Calculated properties

## MgCdZn$_2$O$_4$ (space group Pm), substitutional B impurity at the Zn site (site 2 of 2), on 1 of 8 sublattice sites
LDA results
calculated widest gap near the Fermi level: 0.917 eV
calculated gap between filled and empty levels: 0.000 eV

## YScAlN3 (space group P3m1)
PBE results
electron effective mass: 0.29 m_e

## δ′-niobium(III) nitride (10-10) surface, 7.7 Å film
r²SCAN results
mean distance to the nearest neighbour: 2.157 Å
distance between the film's outermost nuclei: 6.449 Å
shortest distance between two atoms: 2.130 Å

## SiSn (space group Imm2), neutral Sn vacancy (site 1 of 3), 30-atom cell, Si-rich
r²SCAN results
formation energy: 1.51 eV